Simulation summary

In3Ga3S2Te4 (space group Cm) / TASK / calculated smallest direct gap 1.766 eV